Computed values

compound & functional & remark & reaction energy (each species adsorbed separately) [eV] \\
\hline
reaction Si$_2$H$_6$* + Br* → SiH$_3$SiH$_2$* + HBr* on Si-terminated NbSi$_2$(10$\bar{1}$2) & RPBE//rev-vdW-DF2 & not checked against measurements & 0.71 \\